Simulation summary

We ran GGA-PBEsol on ordered Li0.25Na1.75O (No. 12) and found that its average nearest-neighbor distance at the 2-coordinate Na site is 2.298 Å.
When In3Na5O4 (Cm) is calculated with GGA-PBEsol, the average nearest-neighbor distance at the 2-coordinate Na site is 2.191 Å.
We ran GGA-PBE on sodium plumbite (No. 15) and found that its average nearest-neighbor distance at the 2-coordinate Na site is 2.265 Å.